First-principles data

Q: What does LDA give for wurtzite-structure GaN with 33.3% of its cation sites occupied by Lu ((0001) film, εxx = εyy = +2%, single SQS cell (Ga32Lu16N48)) (remark: not checked against measurements)?
A: The static permittivity perpendicular to c (at fixed strain) is 11.22 and the static permittivity along c (at fixed strain) is 14.86.